DFT results

| crystal | case | theory | remark | energy of the heaped or upright form less the flat-lying form [eV] |
|---|---|---|---|---|
| adsorbed 3-atom Au cluster on hydroxylated monoclinic-phase HfO<sub>2</sub>(-111) carrying 2.3 terminal and 2.3 bridging OH per nm² | unreacted with the surface | r2SCAN+rVV10 | this method missed its lab check | 0.71 |
| In_4/β-Si<sub>3</sub>N<sub>4</sub>(10-10) with surface NH<sub>2</sub> and NH densities of 4.5 and 4.5 nm⁻², respectively | unreacted with the surface | r2SCAN+rVV10 | this method missed its lab check; may include a change of the surface itself | 0.62 |